DFT results

crystal & space group & theory & surface energy [J/m2] \\
\hline
(013) TaNbCu₂Al₂ surface & No. 38 & r2SCAN meta-GGA & 2.33 \\